Computed values

According to mBEEF, C15 TiCr2 has a density of electronic states g(E) within roughly 0.4 eV on either side of the Fermi level of 0.633 states/eV per atom.

At the DFT (PBEsol) level, Hf substituting for Fe in cubic perovskite SrFeO3 (Pm-3m) (1 in 7) shows a density of electronic states g(E) within roughly 0.4 eV on either side of the Fermi level of 0.245 states/eV per atom, a spin polarisation in the vicinity of the Fermi level of -32.58 %, a net spin magnetization integrated over the cell of 19.86 μ_B and a maximum local spin moment of 2.607 μ_B.

According to DFT (PBEsol), trigonal Ta3Nb5C4 (P3m1) has a density of electronic states g(E) within roughly 0.4 eV on either side of the Fermi level of 0.420 states/eV per atom.

At the DFT (PBEsol) level, neutral V(Ti) (site 3 of 6) in monoclinic Ti6PtNiSi8 (Pm) (32-atom cell) shows a density of electronic states g(E) within roughly 0.4 eV on either side of the Fermi level of 0.615 states/eV per atom.

At the r2SCAN-L level, trigonal HfMoN2 (P312) shows a density of electronic states g(E) within roughly 0.4 eV on either side of the Fermi level of 0.337 states/eV per atom.

According to HSE06 hybrid DFT, neutral V(Hf) (site 1 of 2) in rhombohedral Hf4MoC3N2 (R-3m) (30-atom cell) has a density of electronic states g(E) within roughly 0.4 eV on either side of the Fermi level of 0.172 states/eV per atom.

At the v2-sregTM level, neutral V(Ni) (site 3 of 3) in tetragonal PtNi5Al6 (P4/mmm) (48-atom cell) shows a density of electronic states g(E) within roughly 0.4 eV on either side of the Fermi level of 0.419 states/eV per atom.

According to HSE06 hybrid DFT, Ru(Ir) in tetragonal TiTaIr2Co4 (P4mm) (1 in 8) has a density of electronic states g(E) within roughly 0.4 eV on either side of the Fermi level of 0.340 states/eV per atom.

According to AM05, Ru2RhCoAl4 (R3m) has a density of electronic states g(E) within roughly 0.4 eV on either side of the Fermi level of 0.590 states/eV per atom.

According to N12, Pb(Al) in rhombohedral Sr2CaPt7Al2 (R-3m) (25% Pb) has a density of electronic states g(E) within roughly 0.4 eV on either side of the Fermi level of 0.410 states/eV per atom.

At the r2SCAN+SOC level, Cl substituting for Se in Sc2Se (P63/mmc) (1 in 8) shows a density of electronic states g(E) within roughly 0.4 eV on either side of the Fermi level of 1.256 states/eV per atom.

At the DFT (PBEsol) level, Se substituting for As in Al3N2As (I-4m2) (under -0.75% of biaxial strain in the (001) plane (on the ordered crystal's own axes), 20% Se) shows a density of electronic states g(E) within roughly 0.4 eV on either side of the Fermi level of 0.115 states/eV per atom.

At the MS-PBEl level, orthorhombic MgHfSb (Fmmm) shows a density of electronic states g(E) within roughly 0.4 eV on either side of the Fermi level of 0.429 states/eV per atom.

At the r2SCAN meta-GGA level, theta-CuGa2 (P4/mmm) shows a density of electronic states g(E) within roughly 0.4 eV on either side of the Fermi level of 0.244 states/eV per atom.

According to GAM, neutral C(N) (site 3 of 3) in trigonal Ti4V2C3N3 (P3m1) (48-atom cell) has a density of electronic states g(E) within roughly 0.4 eV on either side of the Fermi level of 0.449 states/eV per atom.

At the HSE06 hybrid DFT level, neutral V(Si) in hexagonal Ta5Si3N (P63/mcm) (36-atom cell) shows a density of electronic states g(E) within roughly 0.4 eV on either side of the Fermi level of 0.328 states/eV per atom.

According to HSE06 hybrid DFT, neutral Mg(i) in tetragonal MgAg5Zn (P4/mmm) (28-atom cell) has a density of electronic states g(E) within roughly 0.4 eV on either side of the Fermi level of 0.258 states/eV per atom.

At the HSE06 hybrid DFT level, a neutral Mo-on-Ir antisite in MoIrSi (Pnma) (24-atom cell) shows a density of electronic states g(E) within roughly 0.4 eV on either side of the Fermi level of 0.442 states/eV per atom.

According to vdW-DF3-opt2, In(Au) (site 1 of 3) in tetragonal BaAu3Ge (P4/nmm) (16.7% In) has a density of electronic states g(E) within roughly 0.4 eV on either side of the Fermi level of 0.433 states/eV per atom.

According to SCAN+rVV10, neutral V(Se) in cubic Pd2AgSe4 (Fd-3m) (56-atom cell) has a density of electronic states g(E) within roughly 0.4 eV on either side of the Fermi level of 0.454 states/eV per atom.

At the SG4 level, neutral Cu(Pd) in orthorhombic La5PdCu2 (Fmmm) (32-atom cell) shows a density of electronic states g(E) within roughly 0.4 eV on either side of the Fermi level of 1.273 states/eV per atom.

At the HSE06 hybrid DFT level, Zn substituting for Fe in ZrFeCo4 (F-43m) (1 in 4) shows a density of electronic states g(E) within roughly 0.4 eV on either side of the Fermi level of 0.410 states/eV per atom, a spin polarisation in the vicinity of the Fermi level of -23.09 %, a net spin magnetization integrated over the cell of 34.7 μ_B and a maximum local spin moment of 3.417 μ_B.

According to HSE06 hybrid DFT, monoclinic Fe4CoGa (Cm) has a density of electronic states g(E) within roughly 0.4 eV on either side of the Fermi level of 0.287 states/eV per atom, a spin polarisation in the vicinity of the Fermi level of -17.00 % and a maximum local spin moment of 3.125 μ_B.

According to DFT-LDA, Sn(V) in tetragonal MgV2O4 (I41/amd) (1 in 8) (remark: not the ground state) has a density of electronic states g(E) within roughly 0.4 eV on either side of the Fermi level of 0.550 states/eV per atom, a spin polarisation in the vicinity of the Fermi level of 78.39 %, a net spin magnetization integrated over the cell of 14.82 μ_B and a maximum local spin moment of 2.029 μ_B.

According to revTPSS, orthorhombic Ca3MgLa2Pt4 (C222) has a density of electronic states g(E) within roughly 0.4 eV on either side of the Fermi level of 0.582 states/eV per atom.

At the r2SCAN meta-GGA level, neutral O(i) in trigonal Pt3Pd3GeSi2 (P3) (27-atom cell) shows a density of electronic states g(E) within roughly 0.4 eV on either side of the Fermi level of 0.284 states/eV per atom.

According to r2SCAN meta-GGA, Pt(Cr) (12-fold site) in monoclinic LaCrOSe2 (C2/m) (1 in 6) has a density of electronic states g(E) within roughly 0.4 eV on either side of the Fermi level of 0.151 states/eV per atom, a spin polarisation in the vicinity of the Fermi level of 14.17 %, a net spin magnetization integrated over the cell of 15.82 μ_B and a maximum local spin moment of 3.143 μ_B.

According to HSE06 hybrid DFT, neutral Fe(Au) in tetragonal Hf5Fe2Au (I4/mcm) (32-atom cell) has a density of electronic states g(E) within roughly 0.4 eV on either side of the Fermi level of 0.664 states/eV per atom.

According to DFT-LDA, rhombohedral SrCa3Pt2Pd (R3m) has a density of electronic states g(E) within roughly 0.4 eV on either side of the Fermi level of 0.321 states/eV per atom.

According to HSE06 hybrid DFT, neutral V(Si) in hexagonal Ti5Si3O (P63/mcm) (36-atom cell) has a density of electronic states g(E) within roughly 0.4 eV on either side of the Fermi level of 0.420 states/eV per atom.

At the DFT (PBEsol) level, orthorhombic Hf2TaCo4Ge2Si2 (Imm2) shows a density of electronic states g(E) within roughly 0.4 eV on either side of the Fermi level of 0.609 states/eV per atom and an excess enthalpy over a mechanical mixture of Immm Ta3Co4Ge2Si2 and Immm Hf3Co4Ge2Si2 of -13.79 meV/atom.

According to DFT-LDA, a neutral Nb-on-Al antisite (next to 6 Al and 6 Ti) in TiNbAlN (P-6m2) (32-atom cell) has a density of electronic states g(E) within roughly 0.4 eV on either side of the Fermi level of 0.512 states/eV per atom.